Calculated properties

| Formula | Space group | Theory | Result |
|---|---|---|---|
| NbVO5 | Cm | DFT (r2SCAN) | magnetic moment per atom 0.00 μ_B/atom |
| LiGe2P3 | Cmc21 | hybrid DFT (HSE06) | magnetic moment per atom 0.00 μ_B/atom |
| monoclinic OsO3 | P2_1/c | r2SCAN+rVV10 | magnetic moment per atom 0.00 μ_B/atom |
| triclinic Ag5SbPON | P1 | r2SCAN+rVV10 | enthalpy of formation -0.36 eV per atom |